Computed values

Crystal	Case	Functional	Remark	High-temperature end of the ALD window for a scan from 50 to 400 °C [°C]
thermal ALD of Ir on Ir(111) from Ir(MeCp)(chd), then O2, then H2	doses: 10 Pa for 2 s then 100 Pa for 10 s then 100 Pa for 10 s, with 5 s purges, chd: 1,3-cyclohexadiene	a mean-field microkinetic model on optB88-vdW//rev-vdW-DF2 (worse than guessing on published processes)	this model missed its lab check; the model has no sink for the precursor's carbon, so any that stays limits growth; no sign that the precursor is stable; near this end, the outcome rests on a by-product's vapour pressure, which is very unsure	375
thermal ALD of rhodium films on the Rh(111) substrate by sequential exposures to [Rh(acac)3] and HCOOH	doses: 10 Pa for 2 s then 100 Pa for 10 s, with 5 s purges, acac: acetylacetonate	a mean-field microkinetic model on optB88-vdW//rev-vdW-DF2 (worse than guessing on published processes)	this model missed its lab check; the model has no sink for the precursor's carbon, so any that stays limits growth; no sign that the precursor is stable	400
TiSi2 growth on the Si-terminated (111) surface of C54-phase TiSi2 by thermal ALD (TiF4 first, SiH3Cl second)	doses: 10 Pa for 2 s then 100 Pa for 10 s, with 5 s purges	a mean-field microkinetic model on r2SCAN+rVV10//rev-vdW-DF2 (worse than guessing on published processes)	this model missed its lab check; some by-products' volatility is assumed; saturation is unsure, as dense layers rebuild the surface; a dose's limit may be the assumed depth at some temperatures; near this end, the outcome rests on a by-product's vapour pressure, which is very unsure	400
thermal ALD of Mo on Mo(110) from Mo(C6H6)(CO)3, then O2, then NH3	doses: 10 Pa for 2 s then 100 Pa for 10 s then 100 Pa for 10 s, with 5 s purges	a mean-field microkinetic model on RPBE//rev-vdW-DF2 (worse than guessing on published processes)	this model missed its lab check; the model has no sink for the precursor's carbon, so any that stays limits growth; no sign that the precursor is stable; saturation is unsure, as dense layers rebuild the surface; near this end, growth that counts as self-limited may still rise with the dose	175